Simulation summary

Task: estimate the PBEsol result for SrPbHf2O6 (Pmma, #51) (Pmma-ordered, unlike-pair fraction 67%) (remark: doubtful: two programs disagree under PBEsol).
Answer: electron effective mass 0.83 m0

Q: What does HSE06 give for chalcopyrite AgInS2 (I-42d) (-0.5% uniaxial strain along [110])?
A: The electron effective mass is 0.16 m0.

Q: What does PBEsol give for Y3ScO6 (R3, #146) (+1.6% [0001] uniaxial strain) (remark: doubtful)?
A: The electron effective mass is 1.65 m0.

Task: estimate the r2SCAN result for tetragonal calcium titanium trioxide (I4/mcm, #140) (+1.6% [100] uniaxial strain) (remark: doubtful).
Answer: electron effective mass 0.91 m0

Q: What does LDA give for Sr4Ga6O12S (I-43m)?
A: The electron effective mass is 0.39 m0.

Task: estimate the r2SCAN result for Cs2GeCl5Br (I4mm) (+3% uniaxial strain along [001]).
Answer: electron effective mass 0.64 m0

Q: What does HSE06 give for CaCdPH (P63mc, #186) (biaxial ε∥ = -1%, (0001) plane)?
A: The electron effective mass is 0.44 m0.

Task: estimate the PBEsol result for CsPdO6I (P312, #149).
Answer: electron effective mass 1.75 m0

Q: What does mBEEF give for CsGeO6Cl (P312, #149) (-0.8% [11-20] uniaxial strain)?
A: The electron effective mass is 0.75 m0.

Task: estimate the PBEsol result for ThZrTiO6 (Cm, #8) (+1.6% [100] uniaxial strain) (remark: doubtful: two programs disagree under PBEsol).
Answer: electron effective mass 3.47 m0

Experimentally, unstrained TiO2 (anatase, I41/amd) has an electron mass of 1 m_e (single crystal).
Task: estimate the PBEsol result for titanium(IV) oxide(B) (+1% [100] uniaxial strain).
Answer: electron effective mass 2.03 m0

Q: What does r2SCAN+D3(BJ)-ATM give for C9H9ClN2O2 (P-1, #2) (biaxial ε∥ = +2.4%, (001) plane)?
A: The electron effective mass is 2.70 m0.